formula; space group; functional; magnitude of the Cu quadrupole coupling constant [MHz]; highest Cu NQR frequency [MHz]; principal EFG component Vzz at the In site [×10²¹ V/m²]; EFG asymmetry (In); magnitude of the In quadrupole coupling constant [MHz]; highest In NQR frequency [MHz]
LiCuInF6; P42nm; r²SCAN+U; 165; 82.8; 6.32; 0.69; 118; 18.9